According to MACE-MPA-0 (machine-learned potential), a neutral Li interstitial (Liᵢ) in Sn₂GeSiO₈ (space group Cmm2) (24 atoms per supercell, pure elements as reference) has an E_form of -1.03 eV.
At the DFT (r2SCAN) level, neutral Fe on the Pd site (Fe(Pd)) (next to 2 Fe, 2 Mn, 6 Ni and 2 Pd) in intermetallic MnFe₂Pd₃Ni₆ (space group Pm) (24 atoms per supercell, pure elements as reference) (remark: doubtful: it includes the strain energy of another functional's geometry) shows an E_form of 0.25 eV.
According to PBE+D3, a neutral vacancy on the F sublattice (V(F)) in sellaite (MgF₂) (+1.5% biaxial (001) strain, 24-atom supercell, Mg-rich conditions) (remark: doubtful: it includes the strain energy of another functional's geometry) has an E_form of 1.52 eV.
According to DFT (LDA), a neutral vacancy on the As sublattice (V(As)) in NaCl-type ZrAs (32-atom supercell, Zr-rich conditions) has an E_form of 0.52 eV.